First-principles data

ordered GeS<sub>0.5</sub>Se<sub>0.25</sub>Te<sub>0.25</sub> (space group C2/m, No. 12) by r²SCAN => cell volume per atom 21.9 A^3/atom
magnesium metatitanate (MgTiO<sub>3</sub>) (space group P4mm, No. 99) by r²SCAN => ε(0) 12.6 [measured: MgTiO3 (R-3): static permittivity = 17 (ceramic, at 1 MHz)]
Fe<sub>2</sub>CoAg (space group Pmmm, No. 47) by PBEsol => cell volume per atom 12.5 A^3/atom
ordered CuGa<sub>0.5</sub>Al<sub>0.5</sub>O<sub>2</sub> (space group P2/m, No. 10), at p = 7.5 GPa by PBE => unit-cell edge length a 5.028 Å, length of lattice vector b 2.893 Å, length of lattice vector c 5.942 Å, D<sub>calc</sub> 5.762 g/cm3, nearest-neighbor distance averaged over all atoms 1.877 Å
Ca3BN3 (space group P4/mmm), +2.25% uniaxial strain along [100] by PBEsol => strain energy per atom 3.269 meV atom⁻¹, applied uniaxial stress (σ > 0 for tension) 3.334 GPa
ordered Al<sub>0.5</sub>In<sub>0.5</sub>N (space group P4/mmm, No. 123), in the ScInN<sub>2</sub> lattice by PBE => C<sub>33</sub> 138.5 GPa, C<sub>44</sub> 144.3 GPa, polycrystalline Poisson's ratio ν (Hill average) 0.215, longitudinal sound velocity v<sub>l</sub> (polycrystalline) 6.134 km/s, transverse wave speed c<sub>T</sub> in a polycrystalline solid 3.697 km/s, Debye characteristic temperature from elastic data 526.7 K
Cs2MgH2F2 (space group I4/mmm), -1.5% uniaxial strain along [001] by HSE06@PBE => computed bandgap 5.00 eV
YScAl<sub>2</sub>N<sub>4</sub> (space group C2/m, No. 12) by PBEsol (remark: without LO-TO splitting) => highest optical phonon frequency at Γ 665 cm-1
Fe<sub>4</sub>O<sub>3</sub>S<sub>3</sub> (space group R32, No. 155) by PET-OMat-S (machine-learned potential) (remark: not the ground state) => lowest zone-centre optic mode frequency (negative when imaginary) 86.56 cm-1
HfTa<sub>5</sub>C<sub>6</sub> (space group P-3m1, No. 164), under uniaxial strain of +2.4% in the [0001] direction by WC => electronic density of states near the Fermi level (within about 0.4 eV) 0.300 states/eV per atom
LiCdPO<sub>4</sub> (space group I-4, No. 82), +1.6% (110) biaxial strain by HSE06@PBE => computed smallest direct gap 5.328 eV
ordered In<sub>0.75</sub>Ga<sub>0.25</sub>P<sub>0.75</sub>As<sub>0.25</sub> (space group Ima2, No. 46) by PBE => relative energy E<sub>rel</sub> (reference: Pm ordering) -6.466 meV atom⁻¹
Fe<sub>5</sub>Co<sub>2</sub>Pt<sub>2</sub>Ni (space group P4/mmm, No. 123), under uniaxial strain of +2% in the [110] direction by PBEsol => computed bandgap 0.00 eV
KLaIrO<sub>4</sub> (space group I4mm, No. 107), +1.5% (110) biaxial strain by RPBE => computed bandgap 0.00 eV
Li<sub>4</sub>Nb<sub>3</sub>Mn<sub>3</sub>Te<sub>2</sub>O<sub>16</sub> (space group Cm, No. 8), under uniaxial strain of +1.2% in the [010] direction by PBE (remark: not the ground state) => net magnetic moment μ 0.50 μ_B/atom
tetragonal zirconium oxide sulfide, under uniaxial strain of +3% in the [110] direction by GW (G0W0@PBE) => computed bandgap 1.61 eV
InAlO2 (space group R-3m) by r²SCAN+D3(BJ) => electronic density of states near the Fermi level (within about 0.2 eV) 0.099 states/eV per atom
SnSrHfTiO6 (space group Pmm2) by PW91 => cell volume per atom 13.7 A^3/atom
TiTaAgCu<sub>2</sub> (space group I4mm, No. 107) by MACE-MPA-0 (machine-learned potential) => bulk modulus K 120 GPa
ordered Mg<sub>0.5</sub>Zn<sub>0.5</sub>GeO<sub>2</sub> (space group Pm, No. 6), Pm-type order, 42% pairs of dissimilar atoms by r²SCAN => D<sub>calc</sub> 4.557 g/cm3, nearest-neighbor distance averaged over all atoms 1.926 Å
barium cadmium tantalate (Ba<sub>3</sub>CdTa<sub>2</sub>O<sub>9</sub>) (space group P-3m1, No. 164), +1.5% (0001) biaxial strain by PBEsol => computed smallest direct gap 3.438 eV
Cu<sub>7</sub>Al (space group R-3m, No. 166), (11-20)-plane biaxial strain: -2.4%, cell clamped out of plane by EAM (force field) => strain energy per atom 15.35 meV atom⁻¹, average in-plane normal stress (+ tensile, − compressive) -8.920 GPa
Ruddlesden-Popper Sr<sub>2</sub>ZrO<sub>4</sub>, under uniaxial strain of -1.6% in the [001] direction by PET-OMAD-S (machine-learned potential) => cell volume per atom 15.1 A^3/atom
ordered AlAs<sub>0.5</sub>Sb<sub>0.5</sub> (space group Pmn2<sub>1</sub>, No. 31), uniaxial ε_[010] = -4.5%, ε<sub>⊥</sub> = 0 by PBE => m<sub>e</sub>* 0.33 m_0